reaction Ru(acac)2(CO)2(g) + 2 BH3(g) → Ru(s) + 2 BH2OC(CH3)(CHC(CH3)(O))(g) + 1/2 C2H4(g) + CO2(g), acac: acetylacetonate
functional: CCSD(T) with measured sublimation enthalpies
change in enthalpy on reaction, ΔH, at 298 K: -3.78 eV

molybdenum film growth reaction Mo(PF₃)₆(g) + 12 NH₃(g) → Mo(s) + 6 N₂(g) + 6 PH₃(g) + 18 HF(g)
functional: ωB97M-V with measured sublimation enthalpies
remark: this method missed its lab check
change in enthalpy on reaction, ΔH, at 298 K: 18.30 eV